formula, symmetry, system, theory, remark, result
GeTi4S7Se3, P3m1, -, r2SCAN+rVV10, -, mean density of states in a window of roughly ±0.4 eV centred on EF 0.211 states/eV per atom
Mn2IrRh2PtAl2, P-4m2, "P-4m2 ordering, 33% unlike pairs", HSEsol, -, mean density of states in a window of roughly ±0.4 eV centred on EF 0.136 states/eV per atom; spin polarization around the Fermi energy 18.18 %; maximum atom-resolved spin moment 4.165 Bohr magnetons
Sn2Ta2Se7Te, Pm, -, r2SCAN+D3(BJ), -, mean density of states in a window of roughly ±0.4 eV centred on EF 0.375 states/eV per atom
Au2CdGeTe4, Amm2, -, r²SCAN, -, mean density of states in a window of roughly ±0.4 eV centred on EF 0.390 states/eV per atom; ΔE relative to the I-42m configuration 44.66 meV/atom
SnF2O3S2, P3121, -, LDA, -, mean density of states in a window of roughly ±0.4 eV centred on EF 0.109 states/eV per atom
pentaniobium trisilicide (Nb5Si3), I4/mcm, under an applied pressure of 8 GPa, HSE06, -, mean density of states in a window of roughly ±0.4 eV centred on EF 0.316 states/eV per atom
UNi2B2C, I4/mmm, -, LDA (VWN), -, mean density of states in a window of roughly ±0.4 eV centred on EF 1.053 states/eV per atom; maximum atom-resolved spin moment 0.734 Bohr magnetons
VIn3O6 (vanadium indium oxide), R3, spins antiparallel between neighbouring (10-11) planes, r²SCAN, "doubtful: the average over energy may be far from the value at the Fermi level itself, and can even change the other way", mean density of states in a window of roughly ±0.4 eV centred on EF 0.196 states/eV per atom
Ta-Cr-Os-Ru compound Ta6CrOsRu4, Immm, -, LDA, -, mean density of states in a window of roughly ±0.4 eV centred on EF 0.889 states/eV per atom
Ti12HfIn3, Imm2, at 1.5 GPa, r²SCAN, -, mean density of states in a window of roughly ±0.4 eV centred on EF 1.069 states/eV per atom
Mg-Ag-Al compound Mg5Ag6Al, Immm, same cell size and shape as Mg5Ag6In, r²SCAN, -, mean density of states in a window of roughly ±0.4 eV centred on EF 0.260 states/eV per atom; Hill shear modulus 28.39 GPa; Hill-averaged Young's modulus 74.18 GPa; VRH Poisson's ratio 0.306; longitudinal acoustic velocity (polycrystalline average) 4.105 km s⁻¹; S-wave velocity of the polycrystalline material 2.168 km s⁻¹
AuAgSi4P4, P2/c, -, optPBE-vdW, -, mean density of states in a window of roughly ±0.4 eV centred on EF 0.191 states/eV per atom
Pb2CdSnTe4 (lead cadmium tin telluride), I4/mmm, -, LDA, doubtful, mean density of states in a window of roughly ±0.4 eV centred on EF 0.202 states/eV per atom
LaMnRuP2 (lanthanum manganese ruthenium phosphide), F222, -, SOGGA, -, mean density of states in a window of roughly ±0.4 eV centred on EF 0.603 states/eV per atom
WTiSSe3, C2/m, under an applied pressure of 2 GPa, r2SCAN+D3(BJ), -, mean density of states in a window of roughly ±0.4 eV centred on EF 0.497 states/eV per atom
Ba-Ca-In-Bi compound BaCaIn2Bi4, Imma, -, vdW-DF2, doubtful, mean density of states in a window of roughly ±0.4 eV centred on EF 0.424 states/eV per atom
9R-barium ruthenate, R-3m, uniaxial [1-100] strain of +1.5%, LDA, -, mean density of states in a window of roughly ±0.4 eV centred on EF 0.608 states/eV per atom
Mg2CdSnSe4, Fmmm, -, HSE06, -, mean density of states in a window of roughly ±0.4 eV centred on EF 0.053 states/eV per atom
Sc-Cu-Au-Al compound Sc6CuAuAl4, I4/mmm, -, HSE06, -, mean density of states in a window of roughly ±0.4 eV centred on EF 0.425 states/eV per atom; Hill shear modulus 49.60 GPa; Hill-averaged Young's modulus 125.0 GPa; elastic stiffness c11 177.7 GPa; elastic stiffness c12 18.54 GPa; elastic stiffness c13 69.46 GPa
W3GaC2 (tungsten gallium carbide), P63/mmc, under an applied pressure of 16 GPa, LDA, -, mean density of states in a window of roughly ±0.4 eV centred on EF 0.587 states/eV per atom
Cu3AgPb2Te6 (copper silver lead telluride), P1, uniaxial [001] strain of -1.5%, PBEsol, -, mean density of states in a window of roughly ±0.4 eV centred on EF 0.519 states/eV per atom; strain energy Es 0.769 meV/atom; σ_uniaxial (tensile > 0) -0.531 GPa
Mn-Li-Au compound MnLi4Au, Cmmm, -, PBEsol, not the ground state, mean density of states in a window of roughly ±0.4 eV centred on EF 0.614 states/eV per atom; frequency of the highest optical mode at Γ in the computed cell 418.3 cm⁻¹; maximum atom-resolved spin moment 3.938 Bohr magnetons
Nb-Co-Al compound Nb2CoAl4, Cm, treated as non-magnetic, PBEsol, -, mean density of states in a window of roughly ±0.4 eV centred on EF 0.611 states/eV per atom; energy difference ΔE relative to the calculation started from ferromagnetic (FM) order 5.68 meV per Co atom
SrLaO4, C2/m, C2/m order with 54% unlike pairs, PBEsol, -, mean density of states in a window of roughly ±0.4 eV centred on EF 0.863 states/eV per atom; ΔE relative to the Cm configuration -11.05 meV/atom
WSn2, Fddd, -, SG4, -, mean density of states in a window of roughly ±0.4 eV centred on EF 0.450 states/eV per atom
Hf-Ti-Pt-Ni compound HfTiPt3Ni3, Fmmm, -, PBEsol, -, mean density of states in a window of roughly ±0.4 eV centred on EF 0.512 states/eV per atom
V-Ag-Cd compound VAgCd2, P4/mmm, same cell size and shape as VCuCd2, r²SCAN, -, mean density of states in a window of roughly ±0.4 eV centred on EF 0.448 states/eV per atom; maximum atom-resolved spin moment 2.766 Bohr magnetons
Au-Ag-Pd-In compound AuAgPd6In4, P3m1, -, HSE06, -, mean density of states in a window of roughly ±0.4 eV centred on EF 0.288 states/eV per atom
TaTiAl6, Cmme, at 8 GPa, optPBE-vdW, -, mean density of states in a window of roughly ±0.4 eV centred on EF 0.299 states/eV per atom
Co-Pt-Al compound CoPt3Al12, P4/mmm, "-2.25% (001) biaxial strain, out-of-plane dimension fixed", WC, -, mean density of states in a window of roughly ±0.4 eV centred on EF 0.395 states/eV per atom
In6NSb5, Pmm2, -, r²SCAN, -, mean density of states in a window of roughly ±0.4 eV centred on EF 0.122 states/eV per atom
InCuO (indium copper oxide), P21/m, -, MS1, -, mean density of states in a window of roughly ±0.4 eV centred on EF 0.153 states/eV per atom